DFT (LDA) run on rock-salt ScN(001) slab, film thickness 8.9 Å finished: D(E) averaged from about 0.2 eV below to about 0.2 eV above EF = 0.018 states/eV per atom
rev-vdW-DF2 run on α-ThSi2-type SrSi₂(100) slab, film thickness 6.6 Å (remark: doubtful) finished: D(E) averaged from about 0.2 eV below to about 0.2 eV above EF = 0.498 states/eV per atom
PBE+D3(BJ) run on SnSiS2Te2 (space group Pm), sheet, 3 layers finished: D(E) averaged from about 0.2 eV below to about 0.2 eV above EF = 0.385 states/eV per atom
DFT (PBEsol) run on CsCl-type MgPd (space group Pm-3m), (110) surface, 4.5 Å film finished: D(E) averaged from about 0.2 eV below to about 0.2 eV above EF = 0.330 states/eV per atom
DFT (r2SCAN) run on ordered Zr₀.₅Ti₀.₅Si(100) slab (space group P2₁/m), film thickness 5.1 Å finished: D(E) averaged from about 0.2 eV below to about 0.2 eV above EF = 0.607 states/eV per atom
DFT (PBEsol) run on LaCuAl₃, (100)-oriented film, ~8 Å thick, outermost Cu replaced by Ni finished: D(E) averaged from about 0.2 eV below to about 0.2 eV above EF = 0.689 states/eV per atom
r2SCAN+rVV10 run on HfNbSe₄ (space group P2/m) finished: D(E) averaged from about 0.2 eV below to about 0.2 eV above EF = 0.387 states/eV per atom
DFT (PBEsol) run on TiNbC(11-20) slab (space group P3m1), film thickness 4.6 Å finished: D(E) averaged from about 0.2 eV below to about 0.2 eV above EF = 0.679 states/eV per atom
PW91 run on CoNiAl2 (space group P21) finished: D(E) averaged from about 0.2 eV below to about 0.2 eV above EF = 0.761 states/eV per atom
DFT (PBE) run on rock-salt NbC (space group Fm-3m), (001) surface, 6.7 Å film finished: D(E) averaged from about 0.2 eV below to about 0.2 eV above EF = 0.400 states/eV per atom
DFT (PBE) run on Au(111) slab, film thickness 7.0 Å (remark: doubtful) finished: D(E) averaged from about 0.2 eV below to about 0.2 eV above EF = 0.309 states/eV per atom
DFT (PBE) run on WMoGe₂Si₂(100) slab (space group C2/m), film thickness 4.0 Å finished: D(E) averaged from about 0.2 eV below to about 0.2 eV above EF = 1.037 states/eV per atom
DFT (LDA) run on ZrSeTe (space group P-3m1), sheet, 1 layer finished: D(E) averaged from about 0.2 eV below to about 0.2 eV above EF = 0.259 states/eV per atom
DFT (PBEsol) run on CoNiSi₂(100) slab (space group P2₁), film thickness 13.2 Å finished: D(E) averaged from about 0.2 eV below to about 0.2 eV above EF = 0.346 states/eV per atom
DFT (PBEsol) run on delta-TiH2 (space group Fm-3m), (111) surface, 10.2 Å film finished: D(E) averaged from about 0.2 eV below to about 0.2 eV above EF = 0.755 states/eV per atom
DFT (PBEsol) run on Co₂NiSi₆(100) slab (space group I4/mmm), film thickness 5.6 Å finished: D(E) averaged from about 0.2 eV below to about 0.2 eV above EF = 0.507 states/eV per atom
revPBE run on CsNaAu2 (space group P4/mmm), (110) surface, 11.1 Å film finished: D(E) averaged from about 0.2 eV below to about 0.2 eV above EF = 0.080 states/eV per atom
optB88-vdW run on NbWS₄ (space group Cm), free-standing 2D crystal, N = 2 layers finished: D(E) averaged from about 0.2 eV below to about 0.2 eV above EF = 0.442 states/eV per atom
PW91 run on SrAl₄, (100)-oriented film, ~9 Å thick, outermost Sr replaced by La (remark: doubtful) finished: D(E) averaged from about 0.2 eV below to about 0.2 eV above EF = 0.402 states/eV per atom
DFT (PBEsol) run on Co₃Mn(111) slab (space group Pm-3m), film thickness 7.9 Å (remark: doubtful) finished: D(E) averaged from about 0.2 eV below to about 0.2 eV above EF = 1.790 states/eV per atom
PBE+D3 run on ZnSnN2 (space group P-6m2) (remark: doubtful) finished: D(E) averaged from about 0.2 eV below to about 0.2 eV above EF = 0.102 states/eV per atom
BLYP run on RuRhAl₂(110) slab (space group P4/mmm), film thickness 4.2 Å finished: D(E) averaged from about 0.2 eV below to about 0.2 eV above EF = 0.963 states/eV per atom
DFT (PBEsol) run on WMo₂ (space group Fmmm) finished: D(E) averaged from about 0.2 eV below to about 0.2 eV above EF = 0.573 states/eV per atom, mean Fermi speed = 7.324 10⁵ m/s
WC run on SnSi₂CGe₂(100) slab (space group Imm2), film thickness 7.7 Å (remark: doubtful) finished: D(E) averaged from about 0.2 eV below to about 0.2 eV above EF = 0.230 states/eV per atom
DFT (PBE) run on ordered Nb₀.₅Ta₀.₅Mo(110) slab (space group Fm-3m), film thickness 4.5 Å finished: D(E) averaged from about 0.2 eV below to about 0.2 eV above EF = 1.422 states/eV per atom
DFT (PBEsol) run on TaWN₂(11-20) slab (space group P3m1), film thickness 7.5 Å finished: D(E) averaged from about 0.2 eV below to about 0.2 eV above EF = 0.459 states/eV per atom
DFT (PBEsol) run on FeNiP₄ (space group P2/m) finished: D(E) averaged from about 0.2 eV below to about 0.2 eV above EF = 0.188 states/eV per atom, spin polarisation in the vicinity of the Fermi level = 21.48 %, largest local magnetic moment (spin contribution) = 0.570 μ_B
DFT (PBE) run on ZrN(10-10) slab (space group P6₃/mmc), film thickness 5.5 Å finished: D(E) averaged from about 0.2 eV below to about 0.2 eV above EF = 0.411 states/eV per atom
DFT (PBEsol) run on VPdNi(110) slab (space group Imm2), film thickness 10.8 Å finished: D(E) averaged from about 0.2 eV below to about 0.2 eV above EF = 1.020 states/eV per atom
DFT (PBEsol) run on rhombohedral Bi (space group R-3m), (11-20) surface, 13.6 Å film finished: D(E) averaged from about 0.2 eV below to about 0.2 eV above EF = 0.313 states/eV per atom
DFT (PBEsol) run on CuSnO2 (space group I4mm), (100) surface, 5.8 Å film (remark: doubtful) finished: D(E) averaged from about 0.2 eV below to about 0.2 eV above EF = 0.301 states/eV per atom
DFT (PBE) run on PdNiGe₂ (space group Pmc2₁) finished: D(E) averaged from about 0.2 eV below to about 0.2 eV above EF = 0.289 states/eV per atom